DFT results

formula & space group & method & result \\
\hline
Sr4AsNTe & Cmcm & r²SCAN & r2SCAN gap without SOC 0.67 eV \\
tetragonal SrCrAmO$_4$ & I4mm, tetragonal & r²SCAN+U & Cr-site μ$_{spin}$ magnitude (incl. SOC) 2.29 μB; Am-site μ$_{spin}$ magnitude (incl. SOC) 5.19 μB \\
orthorhombic Sr(OH)$_2$·H$_2$O & Pmc2$_1$, orthorhombic & r²SCAN+rVV10 & E above hull 0.0 meV atom⁻¹; cohesive energy 4.16 eV/atom; theoretical density 3.16 g/cc \\
rhombohedral Ba$_2$Pt$_6$AlSi & R$\bar{3}$m, rhombohedral & r²SCAN & average Bader volume per Ba atom 25.3 Å3; average Bader volume per Pt atom 24.4 Å3; average Bader volume per Al atom 6.4 Å3; average Bader volume per Si atom 9.8 Å3 \\
monoclinic MnAu$_3$In & P2$_1$/m, monoclinic & r²SCAN & average partial charge on manganese by Bader partitioning 0.99 e; average partial charge on gold by Bader partitioning -0.60 e; average partial charge on indium by Bader partitioning 0.80 e \\
tetragonal ScRh$_5$Ga$_4$ & P4/mmm, tetragonal & r²SCAN & modulus of rigidity 63.7 GPa; E 172 GPa; Poisson ratio 0.35; theoretical density 9.88 g/cc; bulk modulus 195 GPa; A^U 0.41 \\
Ba2SrPd4Sn3 & P-4m2 & r²SCAN & average Bader volume per Ba atom 27.6 Å3; average Bader volume per Sr atom 18.9 Å3; average Bader volume per Pd atom 26.2 Å3; average Bader volume per Sn atom 26.9 Å3 \\
Sr8Bi4OF2 & I4/mmm & r²SCAN shifted to the HSE06 gap + SOC & static index of refraction (electronic only) 2.84; clamped-ion dielectric permittivity ε(∞) 8.05; real part of the complex refractive index at 589 nm 3.32; optical birefringence (λ → ∞) 0.133; birefringence at 589 nm 0.059; E$_{onset}$ (direct absorption, α = 1/μm) 1.11 eV \\
trigonal RaZnPH & P3m1, trigonal & r²SCAN & average partial charge on radium by Bader partitioning 1.41 e; average partial charge on zinc by Bader partitioning 0.53 e; average partial charge on phosphorus by Bader partitioning -1.34 e; average partial charge on hydrogen by Bader partitioning -0.60 e \\
tetragonal CaRu$_2$GeP & I4mm, tetragonal & r²SCAN & Ca 3d contribution to N(E$_F$) in states per eV per Ca atom 0.35; Ru 4d contribution to N(E$_F$) in states per eV per Ru atom 0.73; Ge 4s contribution to N(E$_F$) in states per eV per Ge atom 0.072; Ge 4p contribution to N(E$_F$) in states per eV per Ge atom 0.22; P 3p contribution to N(E$_F$) in states per eV per P atom 0.20 \\
monoclinic Ba$_2$MgReN$_4$ & P2$_1$/m, monoclinic & r²SCAN & absorption cross section per unit volume of a small sphere in water from 400 to 700 nm 3.4 μm²/μm³; absorption cross section per unit volume of a small sphere in water from 700 to 1350 nm 12 μm²/μm³ \\
orthorhombic BiSeCl & Pnma, orthorhombic & r²SCAN+rVV10 & effective mass of holes in the b direction 1.0 mₑ; m$_h$* along a 7.3 mₑ; hole eff. mass (c direction) 9.3 mₑ \\
hexagonal Hf$_4$C$_3$As & P6$_3$/mmc, hexagonal & r²SCAN & unscreened free-carrier plasma energy ħω_p 4.08 eV; lowest bare plasma energy over all polarisations 1.83 eV; lowest plasmon energy ħω_pl 20.91 eV; percentage of solar radiation absorbed by an opaque slab 49 %; T$_{vis}$ of a 10 nm film 37 %; hyperbolic bandwidth 0.46 eV \\
monoclinic Fe(SCN)$_2$ & C2/m, monoclinic & r²SCAN+rVV10 & elastic stiffness C46 1.7 GPa \\
monoclinic Zn$_2$RhF$_8$ & C2/m, monoclinic & r²SCAN shifted to the HSE06 gap & static index of refraction (electronic only) 1.76; clamped-ion dielectric permittivity ε(∞) 3.09; real part of the complex refractive index at 589 nm 1.89; optical birefringence (λ → ∞) 0.145; birefringence at 589 nm 0.169; E$_{onset}$ (direct absorption, α = 1/μm) 2.32 eV \\
SrIrSi2 & Cmcm & r²SCAN & D(E$_F$) 0.41 per eV per atom \\
monoclinic CuAgAu$_3$ & C2/m, monoclinic & r²SCAN & Cu 3d contribution to N(E$_F$) in states per eV per Cu atom 0.10; Ag 4d contribution to N(E$_F$) in states per eV per Ag atom 0.045; Au 5d contribution to N(E$_F$) in states per eV per Au atom 0.087 \\
tetragonal NbCuGa & I4/mmm, tetragonal & r²SCAN & CIELAB lightness L* 76; CIE 1976 a* coordinate 3; colour coordinate b* 0.00; C* 3 \\
rhombohedral LaMg$_2$Au$_4$Zn & R$\bar{3}$m, rhombohedral & r²SCAN & Drude plasma energy ħΩ_p 5.09 eV; Fermi velocity v$_F$ (rms) 6.44 ×10⁵ m/s; product of electrical resistivity ρ and carrier mean free path λ 13.6 ×10⁻¹⁶ Ω m²; minimum plasma frequency 3.73 eV; largest principal value of ω$_p$ 5.65 eV; ρ × λ (best axis) 11.3 ×10⁻¹⁶ Ω m² \\
TlLa2ScO6 & P21/c & r²SCAN & DOS effective mass m$_d$* of the conduction band 1.0 mₑ; effective density of states for electrons at room temperature 2.7e+19 per cm³; energy difference between the first and second conduction bands 0.06 eV; hole effective mass 1.3 mₑ; hole density-of-states effective mass 1.3 mₑ; 300 K effective density of valence-band states N$_V$ 3.6e+19 per cm³ \\
La2Ni2Zn & P4/mbm & r²SCAN & magnitude of e²qQ/h at the Ni site 20.0 MHz; highest Ni NQR frequency 10.0 MHz; V$_{zz}$ at the Zn nucleus 2.43 ×10²¹ V/m²; electric field gradient asymmetry η at the zinc nucleus 0.00; magnitude of e²qQ/h at the Zn site 7.16 MHz; highest Zn NQR frequency 2.15 MHz \\
YPd4Au3 & Pmma & r²SCAN & average partial charge on yttrium by Bader partitioning 1.79 e; average partial charge on palladium by Bader partitioning -0.22 e; average partial charge on gold by Bader partitioning -0.31 e \\
orthorhombic MoFe$_2$B & Cmcm, orthorhombic & r²SCAN & ρλ figure of merit along the worst transport axis 26.0 ×10⁻¹⁶ Ω m² \\
VPdPtAu & P4mm & r²SCAN & computed E$_{gap}$ with SO coupling 0.00 eV \\